Compound  Symmetry  Case  Functional  Remark  Result
a-InGaZnO (In:Ga:Zn = 4:2:3)  -  O atom (neighbours Zn at 2.02 Å (which has 5 O), In at 2.09 Å (4 O), In at 2.32 Å (5 O), In at 2.33 Å (5 O); 2.53 Å from the defect) at an O vacancy (charge +2; the missing O was bonded to 1 In, 1 Ga and 1 Zn; nearest metals Zn at 2.1 Å, Ga at 2.4 Å, In at 2.5 Å, In at 3.0 Å and Zn at 3.0 Å), spectral broadening 1 eV, measured ZnO peak used as the energy calibration standard  LAK with a full core hole on r2SCAN geometries  such values missed their lab check; a learned potential made the glass  leading-edge position of the O K-edge XAS at σ_abs = 0.25 Mb 530.56 eV; O K-edge absorption centroid position in the 528–548 eV window 538.12 eV; position of the 1st of 4 absorption peaks at the O K edge 533.2 eV; O K-edge absorption peak energy (2nd of 4 peaks) 537.4 eV; photon energy at the 3rd of 4 O K-edge absorption maxima 542.4 eV; O K-edge XAS peak position (4th of 4 peaks) 546.2 eV
diffusion of the pair of substitutional Si and a vacancy on Ti sites in bulk rock-salt TiN  -  -  GGA-PBEsol  not checked against measurements  migration energy (E_m) 3.97 eV
OH-terminated amorphous Ta2O5 (4.7 OH nm⁻²)  -  reaction RuCpEt(CO)2 → Ru(C5H5)Et(CO)* + CO (RuCpEt(CO)2 = dicarbonyl(cyclopentadienyl)(ethyl)ruthenium), lateral cell area: 1.27 nm²  ωB97M-V//r2SCAN+rVV10  r2SCAN+rVV10 missed its lab check on barriers; one patch of a glass that a learned potential made; the saddle may be that of another motion; the slab has a lower form  activation energy E_a referenced to the adsorbed state 1.81 eV; ΔE‡ relative to the separated reactants 0.61 eV
hydroxylated α-cristobalite SiO2(101) (single silanols, 4.9 OH/nm²)  -  band of the O-H stretch of hydrogen-bonded OH bonded to Hf and Si (one mode per cell) at the reacting site before the step O-HfCl3* + NH3 → O-HfCl2(NH2)* + HCl (earlier: HfCl4 binds at O-H and loses Cl as HCl), lateral cell size 1.6 nm²  GGA-PBEsol  not checked against measurements; rough, from few k-points  infrared band strength per cell, summed over the two in-plane axes 920 km/mol
bixbyite In2O3  Ia-3  Sn on In's site next to a vacancy of In, in the lowest form on its migration path  HSE  a rival form or path lies close; not checked against measurements  relaxation volume in charge state -2 with the Fermi level at the valence band maximum 4.0 Å3; ΔV_rel (q = -2, E_F = E_C) -7.9 Å3
HfO2  #29  V_O–V_O pair, charge +1, spin 1/2, on the O site with 3 Hf at a mean 2.10 Å and the O site with 4 Hf at a mean 2.18 Å, about C1 symmetry, nucleus: O with 4 Hf at 2.12 to 2.29 Å, 2.12 Å from the atom with the most spin  HSE  the electron may be partly the host's own  ¹⁷O principal hyperfine coupling constant (smallest in magnitude) -8.26 MHz; intermediate-magnitude principal value of the ¹⁷O hyperfine tensor -8.32 MHz; oxygen-17 hyperfine interaction tensor eigenvalue farthest from zero -13.5 MHz; core correction A_1c to the ¹⁷O Fermi-contact hyperfine coupling 1.21 MHz
dissociation of adsorbed cyclo[CH(O)CHCHCHCH] into adsorbed Cp and O on Ru(10-11)  -  -  rev-vdW-DF2  -  length of the breaking O-C bond in the transition state 1.96 Å; magnitude of the imaginary frequency at the transition state in the rigid-slab approximation 372 1/cm; net Bader charge of the adsorbate at the transition state -1.07 e; ZPE correction to E_a,fwd -0.09 eV
gaseous Rh(OMe)  -  name: methoxorhodium  ωB97M-V//ωB97X-D3(BJ)  -  change in cation energy upon geometry optimization from the neutral structure (cation rearranges) -0.90 eV